Computed values

crystal & system & functional & remark & result \\
\hline
Si₂₇C₁₈O₄₅H₅₄ model of organosilicate glass (SiCOH) with a methyl-to-silicon ratio of 2:3 & reaction Si-CH3 + HF → Si-F + CH4 of one molecule with one Si-CH3 bond, scission of one 1.83 Å bond chosen for its low-lying transition state, with 3 O and 1 C around the attacked silicon and 3 H and 1 Si around the leaving carbon, whose other bonds lie 109°, 110° and 113° from it & r2SCAN+rVV10 & the glass is a bond-switching model & zero-point correction to the energy of the molecule beside the bond before it reacts (relative to the free gas and the empty glass) 0.08 eV; zero-point correction to the transition-state energy (relative to the free gas and the empty glass) -0.02 eV; zero-point correction to the reaction energy (from the free gas and the empty glass, with the by-product removed to the gas) 0.04 eV \\
organosilicate glass (SiCOH) with one methyl group to three Si (modelled as Si30C10O55H30) & reaction Si-O + HF → Si-F + H-O of one molecule with one Si-O bond, at one 1.63 Å bond picked for a low product, with the attacked Si bonded to 3 O and 1 C, and the leaving O to 2 Si at an angle of 151° to the bond & r2SCAN+rVV10 & the glass is a bond-switching model & zero-point correction to the energy of the molecule beside the bond before it reacts (relative to the free gas and the empty glass) 0.09 eV; zero-point correction to the transition-state energy (relative to the free gas and the empty glass) 0.00 eV; zero-point correction to the reaction energy (from the free gas and the empty glass) 0.10 eV \\
borophosphosilicate glass (BPSG) with 3 B and 2 P atoms per 14 Si atoms (Si₂₈B₆P₄O₇₅ cell) & reaction P-O + NH3 → P-NH2 + H-O of one molecule with one P-O bond, at one 1.58 Å bond picked for a low transition state and for a low product, with the attacked P bonded to 4 O, and the leaving O to 1 P and 1 Si at an angle of 122° to the bond & r2SCAN+rVV10 & the glass is a bond-switching model; other bonds change too & zero-point correction to the energy of the molecule beside the bond before it reacts (relative to the free gas and the empty glass) 0.17 eV; zero-point correction to the reaction energy (from the free gas and the empty glass) 0.10 eV \\
hydrogenated amorphous silicon carbonitride (a-SiCN:H, 39 at.% H, Si₃₆N₂₂C₂₈H₅₄ cell) & reaction Si-H + CH3OH → Si-OCH3 + H2 of one molecule with one Si-H bond, one representative bond, length 1.49 Å, reacting Si center with 2 H and 2 C neighbors, departing H with 1 Si & r2SCAN+rVV10 & the glass is a bond-switching model & zero-point correction to the energy of the molecule beside the bond before it reacts (relative to the free gas and the empty glass) 0.05 eV; zero-point correction to the transition-state energy (relative to the free gas and the empty glass) -0.07 eV; zero-point correction to the reaction energy (from the free gas and the empty glass, with the by-product removed to the gas) -0.19 eV \\
amorphous SiBCN with 8% H (modelled as Si28B24N54C8H10) & reaction Si-N + NH3 → Si-NH2 + H-N of one molecule with one Si-N bond, at one 1.74 Å bond picked as typical, with the attacked Si bonded to 4 N, and the leaving N to 1 B and 2 Si at angles of 116° and 121° to the bond & r2SCAN+rVV10 & the glass is a bond-switching model; other bonds change too; this glass's gap and easiest reactions may be those of defects & zero-point correction to the energy of the molecule beside the bond before it reacts (relative to the free gas and the empty glass) 0.18 eV \\
glassy SiO₂ & reaction Si-O + H2S → Si-SH + H-O of one molecule with one Si-O bond, representative scissile bond of 1.62 Å, attacked Si center 4-fold coordinated by O, departing O 2-fold by Si with a bond angle of 128° & r2SCAN+rVV10 & a learned potential made the glass & zero-point correction to the energy of the molecule beside the bond before it reacts (relative to the free gas and the empty glass) 0.11 eV; zero-point correction to the transition-state energy (relative to the free gas and the empty glass) 0.01 eV; zero-point correction to the reaction energy (from the free gas and the empty glass) 0.16 eV \\
Si₃₂P₄O₇₄ model of phosphosilicate glass with one phosphorus atom per eight silicon atoms & reaction P=O + H2O → P(OH)-OH of one molecule with one P=O bond, at one 1.46 Å bond picked as typical, with the attacked P bonded to 4 O, and the double bond's O to 1 P & r2SCAN+rVV10 & the glass is a bond-switching model & zero-point correction to the energy of the molecule beside the bond before it reacts (relative to the free gas and the empty glass) 0.10 eV; zero-point correction to the transition-state energy (relative to the free gas and the empty glass) 0.00 eV; zero-point correction to the reaction energy (from the free gas and the empty glass) 0.14 eV \\
a-SiOCN containing 11 at.% H (Si₄₀O₄₀N₁₈C₁₀H₁₄ cell) & reaction Si-O + H2O → Si-OH + H-O of one molecule with one Si-O bond, scissile bond of 1.68 Å chosen to give a low-energy transition structure, attacked Si center bearing 2 O and 2 C, departing O 2-fold coordinated by Si with a bond angle of 133° & r2SCAN+rVV10 & the glass is a bond-switching model & zero-point correction to the energy of the molecule beside the bond before it reacts (relative to the free gas and the empty glass) 0.11 eV \\
hydrogenated amorphous silicon carbonitride (a-SiCN:H, 21 at.% H, Si₄₆N₃₂C₂₆H₂₈ cell) & reaction Si-C + HF → Si-F + H-C of one molecule with one Si-C bond, one representative site: d(Si–C) = 1.91 Å, attacked Si neighbors 2 N + 2 C, leaving C neighbors 4 Si, ∠Si–C–Si = 98°, 118°, 137° from this bond & r2SCAN+rVV10 & the glass is a bond-switching model; this glass's gap and easiest reactions may be those of defects & zero-point correction to the energy of the molecule beside the bond before it reacts (relative to the free gas and the empty glass) 0.06 eV; zero-point correction to the transition-state energy (relative to the free gas and the empty glass) -0.02 eV \\
Si₄₀C₄₄H₆₀ model of a-SiC:H at 42 at% H & reaction Si-H + H2 → Si-H + H2 of one molecule with one Si-H bond, for a single site chosen for its low-energy transition state, bond length 1.47 Å, the Si under attack bound to 1 H and 3 C and the departing H to 1 Si & r2SCAN+rVV10 & the glass is a bond-switching model & zero-point correction to the energy of the molecule beside the bond before it reacts (relative to the free gas and the empty glass) 0.09 eV \\
glassy Al₂SiO₅ & reaction Si-O + H2O → Si-OH + H-O of one molecule with one Si-O bond, single site picked for low TS energy, d(Si–O) = 1.61 Å, attacked Si coordination 4 O, leaving O coordination 1 Si + 1 Al, ∠Si–O–Al = 122° & r2SCAN+rVV10 & a learned potential made the glass; other bonds change too & zero-point correction to the energy of the molecule beside the bond before it reacts (relative to the free gas and the empty glass) 0.13 eV \\
amorphous hydrogenated silicon-rich nitride (SiN:H) with 13 atomic percent hydrogen (simulation cell Si₅₂N₅₆H₁₆) & reaction Si-N + HF → Si-F + H-N of one molecule with one Si-N bond, one typical 1.71 Å Si–N bond, bonded neighbours: 1 H and 3 N for the target Si, 3 Si for the outgoing N, whose back-bonds lie at 115° and 118° to the bond & r2SCAN+rVV10 & the glass is a bond-switching model & zero-point correction to the energy of the molecule beside the bond before it reacts (relative to the free gas and the empty glass) 0.07 eV \\
organosilicate glass (SiCOH) with one methyl group to each Si (modelled as Si22C22O33H66) & reaction Si-CH3 + HCl → Si-Cl + CH4 of one molecule with one Si-CH3 bond, at one 1.84 Å bond picked as typical, with the attacked Si bonded to 3 O and 1 C, and the leaving C to 3 H and 1 Si at angles of 109°, 112° and 112° to the bond & r2SCAN+rVV10 & the glass is a bond-switching model & zero-point correction to the energy of the molecule beside the bond before it reacts (relative to the free gas and the empty glass) 0.05 eV; zero-point correction to the transition-state energy (relative to the free gas and the empty glass) 0.06 eV; zero-point correction to the reaction energy (from the free gas and the empty glass, with the by-product removed to the gas) 0.08 eV \\
amorphous Al2O3 & reaction Al-O + HF → Al-F + H-O of one molecule with one Al-O bond, at one 1.85 Å bond picked for a low transition state, with the attacked Al bonded to 5 O, and the leaving O to 3 Al at angles of 92° and 145° to the bond & r2SCAN+rVV10 & a learned potential made the glass & zero-point correction to the energy of the molecule beside the bond before it reacts (relative to the free gas and the empty glass) 0.04 eV \\
Si₄₄N₆₂H₂₆ supercell representing amorphous SiN:H with 20 at% H & reaction Si-N + NH3 → Si-NH2 + H-N of one molecule with one Si-N bond, at one 1.79 Å bond picked for a low transition state and for a low product, with the attacked Si bonded to 1 H and 3 N, and the leaving N to 1 H and 2 Si at angles of 109° and 136° to the bond & r2SCAN+rVV10 & the glass is a bond-switching model; includes a lasting rearrangement of the glass & zero-point correction to the energy of the molecule beside the bond before it reacts (relative to the free gas and the empty glass) 0.09 eV; zero-point correction to the transition-state energy (relative to the free gas and the empty glass) -0.01 eV; zero-point correction to the reaction energy (from the free gas and the empty glass) 0.12 eV \\
amorphous SiOₓ with x = 1.5 (modelled as Si44O66) & reaction Si-Si + NH3 → Si-NH2 + H-Si of one molecule with one Si-Si bond, at one 2.42 Å bond picked for a low transition state, with the attacked Si bonded to 2 O and 2 Si, and the leaving Si to 2 O and 2 Si at angles of 101°, 105° and 125° to the bond & r2SCAN+rVV10 & the glass is a bond-switching model; other bonds change too & zero-point correction to the energy of the molecule beside the bond before it reacts (relative to the free gas and the empty glass) 0.14 eV \\
glassy Si₂N₂O & reaction Si-O + H2O → Si-OH + H-O of one molecule with one Si-O bond, attack on Si bonded to 1 O and 3 N, cleaving one typical 1.64 Å bond to O that bridges 2 Si at 128° & r2SCAN+rVV10 & a learned potential made the glass & zero-point correction to the energy of the molecule beside the bond before it reacts (relative to the free gas and the empty glass) 0.09 eV \\
amorphous Nb2O5 & reaction Nb-O + H2O → Nb-OH + H-O of one molecule with one Nb-O bond, at one 2.05 Å bond picked as typical, with the attacked Nb bonded to 7 O, and the leaving O to 2 Nb at an angle of 110° to the bond & r2SCAN+rVV10 & a learned potential made the glass; other bonds change too & zero-point correction to the energy of the molecule beside the bond before it reacts (relative to the free gas and the empty glass) 0.12 eV \\
amorphous Si₃₆F₈O₆₈ representing fluorosilicate glass (SiOF) with 7 at.% F & reaction Si-F + H2O → Si-OH + HF of one molecule with one Si-F bond, one 1.58 Å bond sampled as typical, leaving F initially bonded to 1 Si, attacked Si lying 1.58 Å from its F neighbour and 1.60, 1.61 and 1.61 Å from its three O neighbours & r2SCAN+rVV10 & the glass is a bond-switching model & zero-point correction to the energy of the molecule beside the bond before it reacts (relative to the free gas and the empty glass) 0.11 eV; zero-point correction to the transition-state energy (relative to the free gas and the empty glass) -0.01 eV; zero-point correction to the reaction energy (from the free gas and the empty glass, with the by-product removed to the gas) -0.01 eV \\
SiO₂ (amorphous, Si:OH = 6:1, model formula Si₃₆O₇₅H₆) & reaction Si-O + H2O → Si-OH + H-O of one molecule with one Si-O bond, representative scissile bond of 1.62 Å, attacked Si center 4-fold coordinated by O, departing O 2-fold by Si with a bond angle of 131° & r2SCAN+rVV10 & the glass is a bond-switching model & zero-point correction to the energy of the molecule beside the bond before it reacts (relative to the free gas and the empty glass) 0.10 eV; zero-point correction to the transition-state energy (relative to the free gas and the empty glass) 0.03 eV; zero-point correction to the reaction energy (from the free gas and the empty glass) 0.10 eV \\
amorphous HfO2 & reaction Hf-O + H2O → Hf-OH + H-O of one molecule with one Hf-O bond, at one 2.21 Å bond picked as typical, with the attacked Hf bonded to 6 O, and the leaving O to 4 Hf at angles of 92°, 97° and 121° to the bond & r2SCAN+rVV10 & a learned potential made the glass; other bonds change too & zero-point correction to the energy of the molecule beside the bond before it reacts (relative to the free gas and the empty glass) 0.13 eV; zero-point correction to the reaction energy (from the free gas and the empty glass) 0.13 eV \\
glassy Y₂Si₂O₇ & reaction Si-O + H2O → Si-OH + H-O of one molecule with one Si-O bond, local environment of one typical 1.66 Å bond: 4 O around the attacked Si, 1 Si and 2 Y around the leaving O, whose remaining bonds make 99° and 126° with that bond & r2SCAN+rVV10 & a learned potential made the glass; other bonds change too & zero-point correction to the energy of the molecule beside the bond before it reacts (relative to the free gas and the empty glass) 0.11 eV; zero-point correction to the reaction energy (from the free gas and the empty glass) 0.12 eV \\